PBEsol predicts that the cesium palladium fluoride Cs2PdF6 [Fm-3m, No. 225] has a lowest zone-centre optic mode frequency (negative when imaginary) of 60.14 cm-1.
MACE-MPA-0 (machine-learned potential) predicts that ordered Sn0.5Si0.5O2 [P63, No. 173] has a lowest zone-centre optic mode frequency (negative when imaginary) of -66.07 cm-1.
PBEsol predicts that alpha-GaN (+1.5% biaxial strain in the (0001) plane) has a lowest zone-centre optic mode frequency (negative when imaginary) of 139.8 cm-1, a direction-averaged optical dielectric constant of 5.963 and a directionally averaged long-wavelength refractive index of 2.442. When unstrained GaN (hexagonal, P63mc) is measured, the electronic permittivity is 5.35 (298 K). When unstrained GaN (wurtzite, P63mc) is measured, the refractive index is 2.5.
PET-MAD-S 1.6+D3(BJ) (machine-learned potential) gives the indium telluride InTe [P63/mmc, No. 194] (-1.2% biaxial strain in the (0001) plane) a lowest zone-centre optic mode frequency (negative when imaginary) of 16.25 cm-1.
PET-OMat-S (machine-learned potential) gives PtCuAl3 [I4mm] a lowest zone-centre optic mode frequency (negative when imaginary) of 56.51 cm-1.
SevenNet-0 (machine-learned potential) predicts that MgZnSn4O10 [Amm2] has a lowest zone-centre optic mode frequency (negative when imaginary) of 70.78 cm-1.
PBE+D2 predicts that the lithium bromide LiBr [P63/mmc, No. 194] (-3% biaxial strain in the (10-10) plane) has a lowest zone-centre optic mode frequency (negative when imaginary) of 117.1 cm-1 and a direction-averaged optical dielectric constant of 3.619. As measured, unstrained LiBr (Fm-3m) has an electronic permittivity of 3.2 (table mostly at 300 K).
PBE predicts that PbFCl-type ZrOS (+2% biaxial strain in the (001) plane, other dimensions held) has a lowest zone-centre optic mode frequency (negative when imaginary) of 149.9 cm-1.
PBEsol+D3(BJ) gives the magnesium iodide MgI2 [R-3m, No. 166] (+1.5% biaxial strain in the (0001) plane) a lowest zone-centre optic mode frequency (negative when imaginary) of 70.55 cm-1.
rev-vdW-DF2 predicts that Al2PAs [P-4m2] (on the lattice of Ga2PAs) has a lowest zone-centre optic mode frequency (negative when imaginary) of 119.4 cm-1.
LDA predicts that Zr2CN [P4/mmm, No. 123] (+3% uniaxial strain along [001]) has a lowest zone-centre optic mode frequency (negative when imaginary) of 210.6 cm-1.
PBE+D3(BJ) gives CdSn3O4 [P4mm] a lowest zone-centre optic mode frequency (negative when imaginary) of 19.57 cm-1.